Computed values

We ran r²SCAN on Mg on Si's site at the Si core of the basal 90° Shockley partial in SiC (silicon carbide) (space group No. 186) (4H polytype, Burgers vector 1/3⟨1-100⟩, line along ⟨11-20⟩, glide plane (0001), core structure: glide set, with the single-period reconstruction, one defect per 12.3 Å of line) (remark: this method missed its lab check in Si; the clean core has a lower form, which was corrected for) and found that its dislocation binding energy with the Fermi level at the middle of the band gap, positive if attractive, defect charge -2 in the bulk and 0 at the dislocation core is 1.57 eV, its binding energy to the dislocation in charge state +1 (positive = attractive) is 3.42 eV, its binding energy to the dislocation in charge state 0 (positive = attractive) is 2.87 eV, its binding energy to the dislocation in charge state -1 (positive = attractive) is 1.77 eV and its binding energy to the dislocation in charge state -2 (positive = attractive) is 1.00 eV.
We ran dielectric-dependent r²SCAN hybrid on r²SCAN geometries on Y on Al's site at the threading edge (a-type) dislocation in AlN (aluminum nitride) (space group No. 186) (Burgers vector 1/3⟨11-20⟩, line along [0001], glide plane (1-100), core structure: 4 ring, one defect per 10.0 Å of line) (remark: the same calculation in r2SCAN missed its lab check in Si; the clean core has a lower form, which was corrected for) and found that its binding energy to the dislocation in charge state 0 (positive = attractive) is 3.85 eV.
When Co on Si's site at the Lomer edge dislocation in Si (silicon) (space group No. 227) (Burgers vector 1/2⟨110⟩, line along ⟨110⟩, glide plane (001), core structure: 5/7 ring, one defect per 15.4 Å of line) is calculated with HSE06 on r²SCAN geometries (remark: the same calculation in r2SCAN missed its lab check; may be much too strong, as the cell's other dislocations add to the shear; the crystal between the cell's cores is strongly sheared), the binding energy to the dislocation in charge state 0 (positive = attractive) is 0.86 eV.
When Ge on As's site at the As core of the 30° Shockley partial in GaAs (gallium arsenide) (space group No. 216) (Burgers vector 1/6⟨112⟩, line along ⟨110⟩, glide plane (111), core structure: glide set, with its core atoms paired along the line, one defect per 16.0 Å of line) is calculated with dielectric-dependent r²SCAN hybrid on r²SCAN geometries (remark: the same calculation in r2SCAN missed its lab check in Si; includes the potential of a charged line, which depends on the cell), the binding energy to the dislocation in charge state -1 (positive = attractive) is 0.64 eV.
When Sb on Ru's site at the basal ⟨a⟩ edge dislocation in Ru (space group P63/mmc) (Burgers vector 1/3⟨11-20⟩, line along ⟨1-100⟩, glide plane (0001), one defect per 9.3 Å of line) is calculated with PBEsol (remark: the same calculation in r2SCAN missed its lab check in other metals), the segregation energy to the dislocation, sign chosen so that positive means attraction is 2.08 eV.
When Co on C's site at the 30° Shockley partial in C (carbon) (space group No. 227) (Burgers vector 1/6⟨112⟩, line along ⟨110⟩, glide plane (111), core structure: glide set, with its core atoms paired along the line, one defect per 10.1 Å of line) is calculated with HSE06 on r²SCAN geometries (remark: the same calculation in r2SCAN missed its lab check in Si), the defect–dislocation binding energy at E_F = E_V + 0.07 eV, positive for attraction is 1.51 eV and the defect–dislocation binding energy at E_F = E_V + 5.13 eV, positive for attraction is 3.08 eV.
When Ti on In's site at the In core of the 30° Shockley partial in InP (indium phosphide) (space group No. 216) (Burgers vector 1/6⟨112⟩, line along ⟨110⟩, glide plane (111), core structure: glide set, with its core atoms paired along the line, one defect per 16.7 Å of line) is calculated with r²SCAN (remark: this method missed its lab check in Si), the defect–dislocation binding energy at E_F = E_V + 0.56 eV, positive for attraction is 0.50 eV and the defect–dislocation binding energy at E_F = E_V + 1.01 eV, positive for attraction is 0.25 eV.
We ran dielectric-dependent r²SCAN hybrid on r²SCAN geometries on interstitial Fe at the 90° Shockley partial in Ge (germanium) (space group No. 227) (Burgers vector 1/6⟨112⟩, line along ⟨110⟩, glide plane (111), core structure: glide set, with the double-period reconstruction, one defect per 16.1 Å of line) (remark: the same calculation in r2SCAN missed its lab check in Si; an electronic state is unsure) and found that its binding energy to the dislocation in charge state +1 (positive = attractive) is 0.41 eV.
When In on Zn's site at the Zn core of the 30° Shockley partial in ZnSe (zinc selenide) (space group No. 216) (Burgers vector 1/6⟨112⟩, line along ⟨110⟩, glide plane (111), core structure: glide set, unreconstructed, one defect per 16.0 Å of line) is calculated with dielectric-dependent r²SCAN hybrid on r²SCAN geometries (remark: the same calculation in r2SCAN missed its lab check in Si; only the best place tried, as it's hardly bound or is repelled; includes the potential of a charged line, which depends on the cell), the dislocation binding energy with the Fermi level at the middle of the band gap, positive if attractive, defect charge +1 in the bulk and -1 at the dislocation core is -0.12 eV.
We ran r²SCAN on interstitial Li at the Ga core of the 90° Shockley partial in GaP (space group F-43m) (Burgers vector 1/6⟨112⟩, line along ⟨110⟩, glide plane (111), core structure: glide set, with the double-period reconstruction, one defect per 15.4 Å of line) (remark: this method missed its lab check in Si; includes the potential of a charged line, which depends on the cell) and found that its defect–dislocation binding energy at E_F = E_V + 0.45 eV, positive for attraction is 0.69 eV and its defect–dislocation binding energy at E_F = E_V + 1.27 eV, positive for attraction is 0.69 eV.
We ran dielectric-dependent r²SCAN hybrid on r²SCAN geometries on In on B's site at the As core of the 90° Shockley partial in BAs (boron arsenide) (space group No. 216) (Burgers vector 1/6⟨112⟩, line along ⟨110⟩, glide plane (111), core structure: glide set, with the double-period reconstruction, one defect per 13.5 Å of line) (remark: the same calculation in r2SCAN missed its lab check in Si; the core shifts or is rebuilt, so it depends on the defects' spacing; includes the potential of a charged line, which depends on the cell) and found that its binding energy to the dislocation, positive if they attract, Fermi level 46% of the way up the gap, charge -2 at the core and 0 in the bulk is 2.17 eV.
We ran PBEsol on interstitial He at the 1/2⟨110⟩ edge dislocation in Ag (silver) (space group No. 225) (b = 1/2⟨110⟩, line direction ⟨112⟩, slip plane (111), defect spacing of 9.9 Å along the line) (remark: the same calculation in r2SCAN missed its lab check) and found that its segregation energy to the dislocation, sign chosen so that positive means attraction is 0.77 eV.
We ran r²SCAN on PBEsol geometries on interstitial N at the 1/2⟨111⟩ edge dislocation in Ta (space group Im-3m) (Burgers vector 1/2⟨111⟩, line along ⟨112⟩, glide plane (110), one defect per 8.0 Å of line) (remark: this method missed its lab check) and found that its segregation energy to the dislocation, sign chosen so that positive means attraction is 0.28 eV.
When Cd on Ga's site at the Ga core of the 90° Shockley partial in GaSb (gallium antimonide) (space group No. 216) (Burgers vector 1/6⟨112⟩, line along ⟨110⟩, glide plane (111), core structure: glide set, with the double-period reconstruction, one defect per 17.3 Å of line) is calculated with r²SCAN (remark: this method missed its lab check in Si; includes the potential of a charged line, which depends on the cell), the defect–dislocation binding energy at E_F = E_V + 0.07 eV, positive for attraction is 0.23 eV and the defect–dislocation binding energy at E_F = E_V + 0.37 eV, positive for attraction is 0.17 eV.